[DFT (r2SCAN)] MgNi2Sb (space group Fm-3m): formation energy = -0.20 eV per atom
[hybrid DFT (HSE06)] ordered SrZr0.75Ti0.25O3 (space group #2): formation energy = -3.37 eV per atom
[r2SCAN+rVV10] K2Sn2Se3 (space group #199): modulus of elasticity in shear = 3 GPa, Young's modulus = 8 GPa
[DFT (r2SCAN)] BaPd3Zn2 (space group P6/mmm), (21-30) surface: surface energy per unit area = 1.12 J/m²